V_O defect in the interface region of a-Al2O3 on a-In3GaZn2O8, 5.2 Å into the amorphous Al2O3 from interface 1, at a site bonded to 4 Al
functional: HISS
remark: one site in one model; one charge is only metastable; the same calculation in HSE06 missed its lab check
transition level above valence band of amorphous In3GaZn2O8 (+1/0): 3.82 eV